DFT results

Crystal, Space group, Theory, Resistivity at 300 K of a square wire 8 nm wide in r2SCAN [μΩ cm]
NaLiC12, Immm, r²SCAN, 10.8
Ni2BeSi2, P-3m1, r²SCAN, 21.9
Ti4NbCN4, I4/mmm, r²SCAN, 29.1
TbScB4, P6/mmm, r²SCAN, 25.5
YCo2Si2, I4/mmm, r²SCAN, 17.4
Ca2InN, Cmcm, r²SCAN, 81.7
CaLuAlSi2, Pnma, r²SCAN, 51.6
Hf3RuOs2, P-3m1, r²SCAN, 36.2
Pt2SnBi, P-6m2, r²SCAN, 21.8
ScMg8N2, P-3m1, r²SCAN, 16.3
Ti5HgB8, P-6m2, r²SCAN, 18.9
scandium monoselenide, P63/mmc, r²SCAN, 77.3